Simulation summary

- hcp Ru (10-12)[1-210] symmetric tilt grain boundary containing Al, solute on the Ru site 3.4 Å away from the interface plane, boundary area of 0.69 nm² per solute atom: r2SCAN meta-GGA (remark: this method missed its lab check) segregation energy from a substitutional site in bulk Ru (negative if bound) -0.17 eV